{"compound": "TiN/o-Hf₀.₅Zr₀.₅O₂/TiN stack in short circuit ((001)-oriented Pca2_1 film, Ti-terminated (111) electrodes)", "system": "8 cation planes thick, ordered alloy, rock-salt TiN strained to fit the film, abrupt single-domain model, polarization counted from cubic fluorite, with 1/2 O removed and 1/2 N added for each outermost cation at its top interface, polarized toward the top interface", "method": "PBEsol with a finer k-mesh on r2SCAN+rVV10 geometries", "remark": "not checked against measurements; the film became distorted at an interface; the reference film became distorted at an interface; includes any change in the interface's reconstruction", "energy change from the stoichiometric interface (relative to O2 and N2 at 0 K, uncorrected) [eV per O replaced]": 1.72}